Computed values

[DFT-HSE06] amorphous Nb2O5, Co on Nb's site, mean over sites (remark: this method missed its lab check; a learned potential made the glass; only 2 of 6 sites gave a value): vertical level position in the gap measured from EV, charge change -2 to -1 = 0.39 eV, vertical defect level below Ec, charge state -2 to -1 = 3.93 eV, vertical level position in the gap measured from EV, charge change -4 to -3 = 3.64 eV, vertical defect level below Ec, charge state -4 to -3 = 0.74 eV
[DFT-HSE06] a-ZrO (atomic ratio Zr:O = 33.3:66.7), Co(Zr), mean over sites (remark: this method missed its lab check; a learned potential made the glass): vertical level position in the gap measured from EV, charge change -1 to 0 = 0.08 eV, vertical defect level below Ec, charge state -1 to 0 = 5.07 eV
[DFT-HSE06] a-SiNO (atomic ratio Si:N:O = 40:40:20), V(O), mean over sites (remark: this method missed its lab check in oxides; a learned potential made the glass; only 5 of 12 sites gave a value): vertical level position in the gap measured from EV, charge change 0 to +1 = -0.26 eV, vertical defect level below Ec, charge state 0 to +1 = 4.92 eV
[DFT-HSE06] a-LaAlO (atomic ratio La:Al:O = 20:20:60), Bi(La), mean over sites (remark: this method missed its lab check; a learned potential made the glass; only 1 of 6 sites gave a value): vertical level position in the gap measured from EV, charge change +2 to +1 = 3.34 eV, vertical defect level below Ec, charge state +2 to +1 = 2.03 eV
[DFT-HSE06] amorphous HfSiO4, Ni on Hf's site, mean over sites (remark: this method missed its lab check; a learned potential made the glass; often inside a band): vertical level position in the gap measured from EV, charge change -2 to -3 = 6.66 eV, vertical defect level below Ec, charge state -2 to -3 = -0.72 eV
[DFT-HSE06] a-TiO (atomic ratio Ti:O = 33.3:66.7), Pd(Ti), mean over sites (remark: this method missed its lab check; a learned potential made the glass): vertical level position in the gap measured from EV, charge change -1 to -2 = 3.52 eV, vertical defect level below Ec, charge state -1 to -2 = 0.72 eV, vertical level position in the gap measured from EV, charge change -2 to -1 = 0.97 eV, vertical defect level below Ec, charge state -2 to -1 = 3.27 eV, vertical level position in the gap measured from EV, charge change -3 to -2 = 1.88 eV, vertical defect level below Ec, charge state -3 to -2 = 2.37 eV
[DFT-HSE06] amorphous InGaZnO4, Si on O's site, mean over sites (remark: this method missed its lab check; a learned potential made the glass; only 1 of 6 sites gave a value): vertical level position in the gap measured from EV, charge change 0 to +1 = 1.58 eV, vertical defect level below Ec, charge state 0 to +1 = 1.12 eV
[DFT-HSE06] amorphous La2O3, interstitial Ni, mean over sites (remark: this method missed its lab check; a learned potential made the glass): vertical level position in the gap measured from EV, charge change +3 to +2 = 2.20 eV, vertical defect level below Ec, charge state +3 to +2 = 2.57 eV, vertical level position in the gap measured from EV, charge change +2 to +1 = 3.96 eV, vertical defect level below Ec, charge state +2 to +1 = 0.81 eV, vertical level position in the gap measured from EV, charge change +1 to +2 = 1.26 eV, vertical defect level below Ec, charge state +1 to +2 = 3.51 eV
[DFT-HSE06] amorphous AlN, Cu on Al's site, mean over sites (remark: this method missed its lab check in oxides; a learned potential made the glass): vertical level position in the gap measured from EV, charge change 0 to -1 = 1.69 eV, vertical defect level below Ec, charge state 0 to -1 = 1.87 eV, vertical level position in the gap measured from EV, charge change -1 to -2 = 3.21 eV, vertical defect level below Ec, charge state -1 to -2 = 0.31 eV, vertical level position in the gap measured from EV, charge change -2 to -1 = 1.50 eV, vertical defect level below Ec, charge state -2 to -1 = 2.01 eV
[DFT-HSE06] amorphous Y2O3, Ta on Y's site, mean over sites (remark: this method missed its lab check; a learned potential made the glass): vertical level position in the gap measured from EV, charge change 0 to +1 = 2.69 eV, vertical defect level below Ec, charge state 0 to +1 = 2.50 eV
[DFT-HSE06] a-LaSiO (atomic ratio La:Si:O = 18.2:18.2:63.6), Ag(i), mean over sites (remark: this method missed its lab check; a learned potential made the glass; only 2 of 6 sites gave a value): vertical level position in the gap measured from EV, charge change +1 to 0 = 5.71 eV, vertical defect level below Ec, charge state +1 to 0 = 0.34 eV
[DFT-HSE06] a-HfSiNO (atomic ratio Hf:Si:N:O = 18.2:18.2:18.2:45.5), V(N), mean over sites (remark: this method missed its lab check in oxides; a learned potential made the glass): vertical level position in the gap measured from EV, charge change +1 to +2 = 0.87 eV, vertical defect level below Ec, charge state +1 to +2 = 3.51 eV